Calculated properties

| compound | case | theory | remark | result |
|---|---|---|---|---|
| Ga on As's site near the interface of pseudomorphic In0.5Ga0.5As on InP(001) | 1.0 Å into the In0.5Ga0.5As from interface 1, at a site bonded to 1 Ga + 3 In | HSE | one site in one model; one charge is only metastable; this method missed its lab check | transition level above valence band of In0.5Ga0.5As (-1/-2) 0.86 eV; transition level below conduction band of In0.5Ga0.5As (-1/-2) -0.35 eV; transition level above valence band of InP (-1/-2) 1.33 eV; transition level below conduction band of InP (-1/-2) -0.01 eV |
| As vacancy near the interface of Al₂O₃ on cation-terminated In₀.₅Ga₀.₅As(001) | IF 1, upper cation-terminated (001) In₀.₅Ga₀.₅As face against Al₂O₃, depth 4.9 Å in In₀.₅Ga₀.₅As, NN: 2 Ga, 2 In | HSE | one site in one model; one charge is only metastable; includes a wider rearrangement of the stack; not converged with the cell's size; this method missed its lab check | transition level above valence band of In0.5Ga0.5As (+3/+1) -0.27 eV; transition level below conduction band of In0.5Ga0.5As (+3/+1) 0.78 eV; transition level above valence band of amorphous Al2O3 (+3/+1) 2.13 eV; transition level below conduction band of amorphous Al2O3 (+3/+1) 3.31 eV; transition level above valence band of In0.5Ga0.5As (+2/+1) -0.56 eV; transition level below conduction band of In0.5Ga0.5As (+2/+1) 1.08 eV |